Calculations on a C atom (in C3H8N; bonded to 2 H, N and C) of reacted Hf(NEtMe)4 (split into C9H24HfN3 (on Mo and O) and C3H8N (on Mo)) on O(2×1)/Mo(110) with threefold-hollow adsorption at θ_O = 0.5 (θ = 0.55 nm⁻²) with RPBE ΔSCF on r²SCAN+rVV10 geometries (remark: not checked against measurements; other products may be lower) yield a core-level C 1s binding-energy shift (relative to C bonded to 2 H, N and C in gaseous Hf(NEtMe)4, after adding the adsorbate-free surface's work function) of -0.66 eV. Calculations on the reaction IrCl(CO)3* → Ir(CO)3* + Cl* on Ir(111) precovered with 21.3 B per nm² (1.03 nm² cell) with optB88-vdW//rev-vdW-DF2 (remark: the same calculation in rev-vdW-DF2 missed its lab check on clean surfaces' barriers; the surface itself rearranges; the layer rearranges into a higher form than its reference, and a lower one may exist; the search may have missed a lower arrangement of the layer; no saddle, as the path falls straight to the products) yield a maximum energy along the proposed reaction path, relative to the gas-phase reactant of -2.17 eV. Calculations on one Sr atom on a free-standing trigonal-prismatic (1H) MoTe₂ monolayer lacking one Te atom in the upper face and the Te atom directly beneath it (adsorbed state, relaxed) with r²SCAN+rVV10 yield a Sr Bader charge of 1.46 e, a Hirshfeld spin moment of Sr of 0.00 μ_B, a total magnetisation of 0.0 μ_B, a nearest-neighbour Sr–Mo distance of 3.28 Å and a nearest-neighbour Sr–Te distance of 3.43 Å. With r²SCAN with HSE06 band edges + a polaron self-interaction correction, we obtain for a Ta-on-Ba substitution in rhombohedral TiBaO₃ a ZPL (h⁺ capture at q = +2) of 3.42 eV, a structural relaxation energy after a defect of charge +2 captures a hole of 0.47 eV, an average vibrational quantum for hole capture by a center of charge +2 of 82 meV, a Huang–Rhys factor (lower bound) for hole capture in the +2 charge state of 5.7, a classical energy barrier for hole capture by multiphonon emission at charge +2 of 4.63 eV and an emission FWHM at room temperature for hole capture in charge state +2 of 0.48 eV. With harmonic transition-state theory on RPBE//rev-vdW-DF2, we obtain for the reaction N2O* → N2* + O* on Ru(0001) precovered with 2.0 CH2CHCHCH2 per nm² (1.02 nm² cell) a log10 k_fwd (s⁻¹) at 200 °C of 11.6, a log10 k_fwd (s⁻¹) at 300 °C of 11.9, a log10 k_fwd (s⁻¹) at 400 °C of 12.2, a log₁₀(k_−1/s⁻¹), reverse step, per site with θ = 1 for each reacting adsorbate, T = 300 °C of -13.7 and a log10 of the unblocked reaction probability per gas-surface encounter at 300 °C (no blocking by the layer) of -1.7. With DD-r²SCAN, we obtain for a Zn–Cu defect pair (Zn_{Si}–Cuᵢ) in Si (total magnetization (μB): 1 for q = 0, 0 for q = -1) (remark: such values missed their lab check) a vertical emission energy for recombination of a conduction band electron with the defect in charge state 0 of 0.68 eV, a vertical photoionization energy for electron emission from charge state -1 of 0.87 eV, a vertical PL energy, valence band hole captured by the defect at q = -1 of 0.28 eV and a vertical photoionisation energy for hole release from charge state 0 of 0.47 eV. Calculations on an ordered monolayer of the sulfonic acid C12H26O3S (R-SO3H → RSO3* + H*, R = dodecyl, H* on a surface anion) on bare (101̄0) surface of AlN (molecules packed at 4.32 per nm², 2 to a cell) with optB88-vdW on rev-vdW-DF2 geometries (remark: this kind of calculation missed its lab check; such changes were mostly too negative) yield a Φ_coated − Φ_uncoated (step in E_vac at zero band bending) of -0.61 eV. With r²SCAN ΔSCF on r²SCAN+rVV10 geometries, we obtain for a C atom (in a molecule with no bond to the surface; bonded to N and 3 C) of intact adsorbed tBuNHNH2 on α-cristobalite SiO₂(101) slab with single (Q3) silanols at a coverage of 4.9 nm⁻² (θ = 0.61 nm⁻²) (remark: not checked against measurements) a core-level C 1s binding-energy shift (relative to C bonded to N and 3 C in gaseous tBuNHNH2) of 0.82 eV, an initial-state part of the C 1s shift (relative to C bonded to N and 3 C in gaseous tBuNHNH2) of 1.39 eV and a final-state (screening) part of the C 1s shift (relative to C bonded to N and 3 C in gaseous tBuNHNH2) of -0.57 eV. With PBEsol, we obtain for Si in place of Cu at a Σ5 symmetric tilt grain boundary in FCC Cu (boundary plane (310), tilt axis [001]) (one Si per 0.20 nm² of grain boundary, 0 K tensile test along the boundary normal without Poisson contraction, 40-site bicrystal, smallest width 3.6 Å, boundary separation 12 Å, strain referenced to the pristine bicrystal length, tensile positive) a tensile stress at 14.25% strain of 18.4 GPa. With r2SCAN, we obtain for a Zn atom (neighbours O at 1.93, 1.94 and 1.95 Å; H at 1.68 Å; nearest metal Ga at 2.82 Å; 1.68 Å from the defect) at an O vacancy with one H 2.1 Å away (charge -1; as H on metal; the missing O was bonded to 1 Ga and 2 Zn; the metals nearest to the vacant site are Ga at 1.4 Å, Zn at 1.7 Å, Zn at 1.7 Å, Zn at 2.9 Å and Ga at 3.2 Å) in non-crystalline Ga-Zn oxide of metal composition Ga:Zn = 1:5 (remark: such values missed their lab check; a learned potential made the glass; metals trap two of the electrons, and in HSE06 such forms are almost never as stable as charge +1) a ⁶⁷Zn NMR quadrupolar coupling parameter C_Q of 10.8 MHz and a quadrupolar asymmetry parameter η_Q of 0.68. With RPBE//r²SCAN+rVV10, we obtain for the reaction PH3(g) → PH2* + H* (dissociative adsorption) at two neighbouring top atoms (bare Si and bare Si) on 4H-SiC(0001) with all other sites capped by H (lateral cell area of 0.98 nm²) (remark: r2SCAN+rVV10 missed its lab check on barriers; a spin crossing wasn't calculated; its electronic state is in doubt) an apparent barrier referenced to separated reactants of -0.39 eV. With rev-vdW-DF2, we obtain for subsurface interstitial F under the Si-terminated ZrSi2(021) surface (axes c < a < b, the most weakly bound atom of an adsorbed layer of 9.8 F atoms/nm² (6 per cell), with the others left on the surface, most stable site up to 2.58 Å deep) (remark: metastable, as a structure with a displaced host atom lies lower) a maximum displacement d_max of any host atom in response to all F in the supercell of 0.82 Å and an elastic energy stored in the cell's host lattice by all its fluorine atoms of 3.87 eV.